{"compound": "In₂Sb₂Se₅", "space_group": "P3̄m1", "method": "r²SCAN+rVV10", "B_0 [GPa]": 41}
{"compound": "HfZr4C4", "space_group": "I4/m", "method": "DFT-r2SCAN", "B_0 [GPa]": 191}